Calculated properties

optB88-vdW run on monoclinic K3Lu3S2Se4 [C2/m, no. 12] (remark: doubtful: it includes the strain energy of another functional's geometry) finished: E_mix (ref. KLuSe2 and KLuS2, both P-3m1) = 5.045 meV atom⁻¹